Computed values

Calculations on the (11-20) surface of Co3Si2 [P-6m2] (7.5 Å slab) with r2SCAN+rVV10 yield a magnetic moment of 0.57 Bohr magnetons per atom.

With AM05, we obtain for the (100) surface of Fe3Ni2 [C2/m] (5.7 Å slab) a magnetic moment of 1.89 Bohr magnetons per atom.

Calculations on the (11-20) surface of TaVN2 [P-6m2] (8.5 Å slab) with DFT-PBEsol yield a magnetic moment of 0.15 Bohr magnetons per atom.

Calculations on the (11-20) surface of nickel metaphosphate [P-31m] (6.7 Å slab) with LDA+U (remark: not the ground state) yield a magnetic moment of 0.22 Bohr magnetons per atom.

With DFT-PBEsol, we obtain for jacobsite (manganese ferrite) (remark: not the ground state) a magnetic moment of 1.64 Bohr magnetons per atom. In experiments on it, the saturation moment per atom is 0.657 μB (spinel, approximate).

With DFT (LDA), we obtain for the (110) surface of MnZnS2 [P4/mmm] (4.9 Å film) a magnetic moment of 1.13 Bohr magnetons per atom.

Calculations on a 2D sheet of Li2ReCl6 [R-3] (2-layer stack) with HSE06@PBE yield a magnetic moment of 0.33 Bohr magnetons per atom.

Calculations on the (001) surface of iron monoboride [Cmcm] (5.9 Å slab) with DFT (LDA) yield a magnetic moment of 0.69 Bohr magnetons per atom.

With DFT-PBE, we obtain for the (110) surface of Heusler MnAu2Al (9.0 Å slab) a magnetic moment of 1.04 Bohr magnetons per atom.

Calculations on the (101) surface of tetragonal diiron boride [I4/mcm] (6.4 Å slab) with optB86b-vdW yield a magnetic moment of 1.34 Bohr magnetons per atom.

Calculations on fcc cobalt with DFT-PBEsol yield a magnetic moment of 1.63 Bohr magnetons per atom. In the lab, Co (Fm-3m) shows a saturation moment per atom of 1.7 μB (fcc, approximate value).

With DFT-PBE, we obtain for Fe3Co2Al [P4/mmm] a magnetic moment of 1.73 Bohr magnetons per atom.

With DFT (LDA), we obtain for the (010) surface of FeCo2Pt [C2/m] (7.7 Å slab) a magnetic moment of 1.63 Bohr magnetons per atom.

Calculations on HfZrCrN3 [I4mm] with DFT-PBE yield a magnetic moment of 0.43 Bohr magnetons per atom.

With DFT (r2SCAN), we obtain for Hf3VO8 [C2/m] a magnetic moment of 0.08 Bohr magnetons per atom.

With LDA+U, we obtain for H2NiO2 [P-3m1] a magnetic moment of 0.40 Bohr magnetons per atom.

Calculations on Ti3Ni3O8 [R-3m] with DFT-PBE yield a magnetic moment of 0.29 Bohr magnetons per atom.

With DFT-PBEsol, we obtain for Mn3Fe3GaP [P-4m2] a magnetic moment of 1.44 Bohr magnetons per atom.

Calculations on a slab model of the (100) surface of manganese aluminum germanide (about 8 Å thick, with chromium in place of the outermost manganese) with DFT (r2SCAN) yield a magnetic moment of 0.89 Bohr magnetons per atom.

Calculations on the (110) surface of VPtSi [F-43m] (10.2 Å slab) with revPBE (remark: doubtful) yield a magnetic moment of 0.19 Bohr magnetons per atom.

With DFT (r2SCAN), we obtain for a sheet of TiPS3 [R-3] (3 layers) (remark: doubtful) a magnetic moment of 0.20 Bohr magnetons per atom.

Calculations on the (100) surface of Mn2Fe2Co [C2/m] (5.7 Å slab) with DFT-PBEsol yield a magnetic moment of 2.50 Bohr magnetons per atom.

Calculations on a slab model of the (100) surface of vanadium dioxide (about 9 Å thick, with selenium in place of the outermost oxygen) with DFT (r2SCAN) yield a magnetic moment of 0.39 Bohr magnetons per atom.

Calculations on the (010) surface of Zr2Ti2CrN5 [Immm] (6.5 Å slab) with DFT-PBEsol yield a magnetic moment of 0.28 Bohr magnetons per atom.

Calculations on a 2D sheet of MnBiSbTe4 [R3m] (2-layer stack) with DFT (r2SCAN) yield a magnetic moment of 0.71 Bohr magnetons per atom.

With DFT-PBEsol, we obtain for Cu3Au-type MnNi3 a magnetic moment of 1.13 Bohr magnetons per atom. Experiment gives it a saturation moment per atom of 1.1 μB (Cu3Au type, 0 K, ordered state).

Calculations on MnCrFe8B4Si2 [I4/m] with TPSS yield a magnetic moment of 0.93 Bohr magnetons per atom.

Calculations on the (11-20) surface of NiFe [P-6m2] (7.4 Å slab) with DFT-PBEsol yield a magnetic moment of 1.66 Bohr magnetons per atom.

With DFT-PBEsol, we obtain for Fe3CoIr3In [Pmmm] a magnetic moment of 1.56 Bohr magnetons per atom.

Calculations on Fe3Ni [Fm-3m] with WC yield a magnetic moment of 2.08 Bohr magnetons per atom.

With DFT-PBEsol, we obtain for the (10-11) surface of FePt2Ni2 [R-3m] (6.9 Å slab) a magnetic moment of 0.89 Bohr magnetons per atom.

Calculations on the (001) surface of alpha-iron (10.1 Å slab) with DFT-PBEsol yield a magnetic moment of 2.50 Bohr magnetons per atom.